DFT results

## Hg2NaRbBr6 in No. 148, Ga dopant on a Hg site, 1 in 8
DFT (PBEsol) results
lattice parameter a: 7.099 Å
c-axis length: 24.87 Å
⟨d⟩ from the doped site to its 6 NNs: 2.754 Å
change in average atomic volume: -0.387 %

## ZnHgMgSe3 in No. 156, In dopant on a Hg site, 1 in 4
r2SCAN meta-GGA results
lattice parameter a: 4.204 Å
c-axis length: 10.37 Å
⟨d⟩ from the doped site to its 4 NNs: 2.635 Å
change in average atomic volume: 1.366 %

## NbSn2S6 in P-31m, sheet, 2 layers
mBEEF results
calculated electronic band gap: 0.00 eV

## AgZr4Hf in No. 123, (110)-oriented surface, 8.8 Å film
HISS results
remark: doubtful: it includes the strain energy of another functional's geometry
E_surf: 1.71 J/m2

## Zn4Mg3Se7 in No. 160, neutral vacancy on the Se sublattice (site 4 of 7), 42-atom cell
r2SCAN meta-GGA results
avg. 1NN radial relaxation around the defect (+ outward, − inward): -0.055 Å
maximum host-atom displacement: 0.884 Å

## BeSb2 in C2/c
DFT-LDA results
calculated occupied-unoccupied gap: 0.133 eV

## Nb2Na2Se3S in No. 156
HSE12 results
calculated largest E_g near the Fermi energy: 1.183 eV
calculated occupied-unoccupied gap: 1.183 eV

## GaIn3N2As2 in No. 38, neutral antisite N on the As sublattice, 32-atom cell
EV93 results
density of states N(E) averaged over approximately E_F ± 0.4 eV: 0.116 states/eV per atom